{"compound": "aqueous species NbOF2(OH)2(H2O)⁻", "system": "distorted octahedron, spin multiplicity 1", "method": "ωB97M-V/SMD//B3LYP-D4 with no outer waters", "lowest Wiberg bond order from Nb to F": 0.54, "highest Wiberg bond order from Nb to F": 0.56, "Wiberg bond order from Nb to oxo": 1.75, "lowest Wiberg bond order from Nb to hydroxide": 0.71, "highest Wiberg bond order from Nb to hydroxide": 0.78, "Wiberg bond order from Nb to water": 0.15}